optB88-vdW//rev-vdW-DF2 gives the reaction MoO2(acac)2* → MoO2(CH3C(O)CHC(CH2)O)(acac)* + H* on Mo(321) precovered with 5.4 Al per nm² (1.67 nm² cell, acac: acetylacetonate) (remark: the same calculation in rev-vdW-DF2 missed its lab check on clean surfaces' barriers) a forward barrier Ea,fwd, referenced to the adsorbed reactant of 0.19 eV and a transition-state level on the energy profile, with the gas-phase reactant as zero of -5.96 eV.
r2SCAN+rVV10//rev-vdW-DF2 predicts that SiCl4(ads) → SiCl3(ads) + Cl(ads) on CoSi2(111) (Si termination, Si precoverage 16.1 nm⁻²) (1.12 nm² surface supercell) (remark: the same calculation in rev-vdW-DF2 missed its lab check on clean surfaces' barriers) has a forward barrier Ea,fwd, referenced to the adsorbed reactant of 0.91 eV and a transition-state level on the energy profile, with the gas-phase reactant as zero of 0.53 eV.